{"formula": "SrZn₂As₂", "sg": "#164", "case": "temperature: 300, grain: 1", "xc": "HSE06", "c-axis κ_l at T = 300 K obtained by solving the BTE at the HSE06 level [W m-1 K-1]": 3.32}